We ran DFT-r2SCAN on SrY2Zr6N9 (P-31m) and found that its total magnetic moment per atom is 0.00 μ_B/atom.
When Rh<sub>2</sub>WO<sub>6</sub> (P-31m, No. 162) is calculated with DFT-PBEsol, the total magnetic moment per atom is 0.00 μ_B/atom.